DFT results

At the r2SCAN level, Si substituting for Al at the coincidence interface of Al3Sc(111) with N-terminated WC-type TaN(0001) (one solute atom per 0.87 nm², matched at 1:4 surface cells, rotated by 0°, TaN strained by -1.6% and -1.6%) (remark: not checked against measurements; an idealized interface, with no sites tried inside the TaN; the conductor would break within itself first; the fracture surfaces are metastable) shows a free-surface segregation energy from a substitutional site in bulk Al3Sc (negative if bound), solute on the Al3Sc fracture surface of -0.57 eV.